Simulation summary

ZnTe (F-43m) with Na on 3.12% of the Zn sites (5.6×10²⁰ cm⁻³), periodic array of neutral dopants, at the undoped r2SCAN+rVV10 lattice, no spin-orbit coupling; LAK on r²SCAN geometries (remark: not checked against measurements); L-valley energy relative to the conduction band minimum in the undoped host 0.255 eV; L-valley energy shift with respect to the CB edge due to doping 0.010 eV
adsorbate-free Ru(0001), loss peak (mostly the symmetric stretch of H bonded to Ru and Si) in the infrared difference spectrum (after less before, reacting groups only, field normal to the surface, 20 cm-1 line width) of the step Cl* + SiH3* → SiH3Cl (earlier: SiH3Cl dissociates at its bond to Cl), 1.0 nm² surface cell; r²SCAN+rVV10 (remark: such values missed their lab check in r2SCAN+rVV10; the product may have lower forms); harmonic frequency 1772 cm^-1
alpha-cristobalite SiO2 (101) surface bearing 4.9 F per square nanometre, ligand transfer F* + CCl4 → Cl* + CFCl3, which hands Cl to a top Si atom (originally bonded to 3 O and 1 F), 1.63 nm² supercell; RPBE//r²SCAN+rVV10 (remark: r2SCAN+rVV10 missed its lab check on barriers; the saddle may be that of another motion); activation barrier relative to the adsorbed state 2.52 eV; transition-state energy relative to the separated reactants 2.78 eV; reverse barrier height referenced to the adsorbed products 2.25 eV; largest cumulative energy rise from any state to a later one on the reaction and desorption pathway 2.78 eV
bare InAs(110), etch step HF(g) → F (on 1 In) + H (on 1 As) (HF splitting its H-F bond, starting over In and As), 1.57 nm² cell; r²SCAN+rVV10 (remark: charges from the smooth valence density); Bader charge Q_B (reacting In, TS) 0.74 e; Bader charge Q_B (reacting As, TS) -0.62 e; Bader charge Q_B (reacting F, TS) -0.75 e; Bader charge Q_B (reacting H, TS) 0.23 e
aqueous [Cd(C2H4NO2)2(H2O)2], distorted octahedral, singlet, ligand bound by 2 amine N and 2 carboxyl O; ligand, in any protonation state: glycinate; B3LYP-D4/C-PCM with no outer waters; highest harmonic frequency 3837 cm^-1
clean Si0.5Ge0.5(001)-(2×1) at the in-plane lattice constant of Si (−2.0% strain), reaction Sn (adatom) + Si (top layer) → Sn (top layer) + Si (adatom) (an adatom's exchange into the top layer), 2.36 nm² supercell; transition-state theory on rev-vdW-DF2//r²SCAN+rVV10 (remark: not checked against measurements; a structure isn't fully relaxed; one random arrangement of the alloy); decadic logarithm of the kinetic constant for passing over the barrier, k in s⁻¹, at 400 °C 1.5; decadic logarithm of the kinetic constant for passing over the barrier, k in s⁻¹, at 600 °C 4.1; decadic logarithm of the kinetic constant for passing over the barrier, k in s⁻¹, at 800 °C 5.7; decadic logarithm of the kinetic constant for passing over the barrier, k in s⁻¹, at 1000 °C 6.9
oxidative addition Pt(CH2CHCH2)2(g) + CH3OH(g) → PtH(CH2CHCH2)2(CH3O)(g); PBE0-D3(BJ)//ωB97X-D3(BJ) (remark: the same calculation in ωB97M-V missed its lab check on activation energies); activation enthalpy at 298 K relative to the separated reactants on the singlet surface 186.1 kJ mol⁻¹
glassy Ga2O3, O atom (neighbours Ga at 1.85 Å (which has 4 O), Ga at 1.92 Å (5 O), Ga at 1.95 Å (5 O)), pristine structure from quench run 8; HSE06 ΔSCF on r²SCAN geometries (remark: not checked against measurements; a learned potential made the glass); XPS chemical shift ΔE_b of the O 1s level relative to its mean in the defect-free film -0.18 eV